Simulation summary

Formula & Space group & Theory & Result \\
\hline
SrCoNiP2 & I-4m2 & r2SCAN meta-GGA & fractional change in magnetic moment per fractional change in volume 0.75; bulk modulus 85.4 GPa \\
Cu₅Si₂Te₇ & C2, #5 & r2SCAN+rVV10 & average atomic basin volume of copper from Bader analysis 16.5 Å3; average atomic basin volume of silicon from Bader analysis 17.6 Å3; average atomic basin volume of tellurium from Bader analysis 33.9 Å3 \\